Calculated properties

HSE gives ZnCd2Te3 (Cmc21) an atomic volume of 33.1 Å3/atom.
HSE predicts that the (001) surface of HfAuIn (Cmcm) (6.8 Å film) (remark: doubtful: it includes the strain energy of another functional's geometry) has a surface energy σ of 1.34 J m⁻².
r²SCAN gives a neutral Si vacancy (next to 3 Hf and 6 Pd) in HfPdSi (P31m) (27-atom cell) an average nearest-neighbor outward relaxation at the defect site of -0.061 angstrom and a largest atomic shift in the host crystal of 0.254 angstrom.
DFT-LDA gives Zr₂TiS₆ (zirconium titanium sulfide) (C2/m) a reciprocal of the direction-averaged inverse hole effective mass of 0.295 m_e.